Relaxed structures from a DFT study of the gas-phase abstraction Ta((CH3)3CN)(N(CH3)2)3 + CH3 → Ta(CH3C(CH2)(CH3)N)(N(CH3)2)3 + CH4

They can include metastable forms and fragments. Learned potentials proposed many of the starting structures.

The reactants' complex (11 C, 30 H, 4 N and 1 Ta atoms, doublet), relaxed in ωB97X-D3(BJ):
46
pbc="F F F"
Ta 0.123 -0.197 0.623
C -1.813 1.301 -2.581
H -2.674 0.988 -1.969
H -2.158 2.054 -3.309
H -1.449 0.421 -3.135
C -0.699 1.864 -1.684
C -1.223 3.077 -0.899
H -0.436 3.464 -0.233
H -2.083 2.784 -0.277
H -1.542 3.887 -1.575
C 0.503 2.28 -2.547
H 0.897 1.411 -3.096
H 0.219 3.055 -3.278
H 1.308 2.68 -1.91
N -0.278 0.842 -0.762
C 2.476 -1.815 1.298
H 1.695 -2.091 2.028
H 3.375 -1.535 1.878
H 2.717 -2.724 0.714
N 2.03 -0.728 0.445
C 3.02 -0.343 -0.541
H 3.954 -0.002 -0.055
H 3.275 -1.191 -1.206
H 2.632 0.474 -1.163
C -1.21 -2.635 1.717
H -2.239 -2.7 2.119
H -0.57 -2.267 2.537
H -0.883 -3.663 1.465
N -1.146 -1.746 0.57
C -2.053 -2.144 -0.488
H -1.82 -3.161 -0.86
H -1.977 -1.448 -1.333
H -3.103 -2.153 -0.134
C 0.905 1.034 3.369
H 1.116 2.121 3.413
H 0.605 0.714 4.386
H 1.846 0.522 3.116
N -0.121 0.724 2.394
C -1.384 1.385 2.669
H -1.284 2.489 2.662
H -1.789 1.088 3.656
H -2.135 1.114 1.909
C 0.847 -2.308 -2.487
H 0.591 -1.248 -2.424
H 0.857 -2.905 -1.573
H 1.079 -2.772 -3.448
